DFT results

Calculations on Ag₂BiV₃S₆ [P-62m] with r²SCAN yield a Curie Weiss temperature of -78 K. Calculations on Zr₄MnNi [I422] with r²SCAN yield a Curie Weiss temperature of 40 K. Calculations on Ti2TaPt3 [Imma] with r²SCAN yield a Curie Weiss temperature of 223 K. With r2SCAN+U, we obtain for Ba₃EuI₈ [I4/mmm] a Curie Weiss temperature of -0.30 K. With r²SCAN, we obtain for Ni₃(O₂)₄ [R-3] a Curie Weiss temperature of 189 K. With r²SCAN, we obtain for Sr₂AlIrO₆ [Fm-3m] (remark: With all its spins parallel, the crystal lies 24 meV per spin above this order in r2SCAN, which is far more than in the model. So its spins don't follow the model, and none of these values can be relied on) a Curie Weiss temperature of -2.0 K. With r²SCAN, we obtain for HfCoPtZn [F-43m] a Curie Weiss temperature of 320 K. With r²SCAN, we obtain for ordered RuBr₀.₅Cl₂.₅ [Pmmn] a Curie Weiss temperature of 29 K. Calculations on ScCrC₂ [P6₃/mmc] with r²SCAN yield a Curie Weiss temperature of -193 K. With r²SCAN, we obtain for TaFe₂Al₅ [I4/mmm] a Curie Weiss temperature of 44 K. Calculations on CrZn5 [Cmmm] with r²SCAN yield a Curie Weiss temperature of 133 K. Calculations on CuMnTaO₆ [P4₂nm] with r²SCAN yield a Curie Weiss temperature of -214 K. Calculations on TiMnGe [P-62m] with r²SCAN yield a Curie Weiss temperature of 643 K. With r²SCAN, we obtain for Ti2VGa [P4/mmm] a Curie Weiss temperature of 68 K. Calculations on Sc₂ZrCo₂ [C2/c] with r²SCAN yield a Curie Weiss temperature of 8.2 K. Calculations on CaRhIrO₆ [P-31c] with r²SCAN yield a Curie Weiss temperature of 39 K. With r²SCAN, we obtain for VNi₂P₂ [P-3m1] a Curie Weiss temperature of -77 K. Calculations on YFeAl₄ [Pmma] with r²SCAN (remark: The state that began with all its spins parallel has moments of quite other sizes, and lies 33 meV per spin above this order in r2SCAN, which is far less than in the model. So its spins don't follow the model, and none of these values can be relied on) yield a Curie Weiss temperature of -176 K. Calculations on Co₂ZnAl [P4/mmm] with r²SCAN (remark: The state that began with all its spins parallel has lost its moments, and lies 13 meV per spin above this order in r2SCAN, which is far less than parallel spins do in the model. So its spins don't follow the model, and none of these values can be relied on) yield a Curie Weiss temperature of -716 K. Calculations on Cu3NiS4 [I-42m] with r²SCAN yield a Curie Weiss temperature of 97 K. Calculations on HfVAl2 [P4/mmm] with r²SCAN yield a Curie Weiss temperature of -169 K and a slowest magnon speed of 110 km/s. Calculations on Cu5IrCl12 [C2/m] with r²SCAN yield a Curie Weiss temperature of 37 K. With r²SCAN, we obtain for Co₂PdGe₂ [P4/mbm] a Curie Weiss temperature of -40 K, a fastest magnon speed of 58 km/s and a slowest magnon speed of 43 km/s. Calculations on BaYCo4O7 [Cmc21] with r²SCAN yield a Curie Weiss temperature of -358 K. In experiments on BaYCo4O7 (trigonal, P31c), the Curie-Weiss temperature is -500 K (single crystal, approximate; Curie-Weiss fit above 313 K, oxygen-stoichiometric, magnetic susceptibility).